Calculated properties

DFT (PBEsol) run on rutile-based superlattice of TiO2 and SnO2 layered parallel to the (101) plane, 1 and 1 cation planes in turn, stress-free (remark: not checked against measurements) finished: ΔE relative to 0.5 TiO2 (rutile) + 0.5 SnO2 (rutile) = 122.3 meV per formula unit
DD-PBE0 on HSE06 geometries run on monoclinic ZrO2 (P21/c), Cu on Zr's site, charge 0, spin 1/2, about C1 symmetry, nucleus: Zr with 7 O at 2.04 to 2.27 Å, 4.74 Å from the atom with the most spin finished: spin density integrated over the atom's Voronoi cell = 0.001 electrons
DFT (PBEsol) run on single Cu adatom on W(110) with Pd in a quarter of its top layer (remark: the same calculation in r2SCAN+rVV10 missed its lab check on metal adatoms; the added element's arrangement is assumed) finished: atomic adsorption energy with respect to the isolated atom (negative means binding) = -3.857 eV
HSE06 (partly with r2SCAN force constants) + T-matrix and Boltzmann transport run on rock-salt MgO, Ni-on-Mg substitution (Ni_Mg), neutral, 2 unpaired electrons, 1e20 defects/cm³ (remark: the same calculation in r2SCAN missed its lab check; leaves out scattering by the defect's spin or reorientation) finished: κ_L (300 K, boundary MFP 20 nm) = 18.3 W m-1 K-1, κ_L (300 K, boundary MFP 100 nm) = 28.9 W m-1 K-1, κ_L (300 K, boundary MFP 1000 nm) = 38.5 W m-1 K-1